Si: silicon with 5 H added, structure af0cd8 | PBEsol | net change in energy since the start: 0.08 eV